| formula | symmetry | method | ΔEf [eV per atom] |
|---|---|---|---|
| ScCuSn2 | Cmcm | r2SCAN | -0.16 |
| intermetallic Zr2Au3Zn3 | R3m | r2SCAN | -0.44 |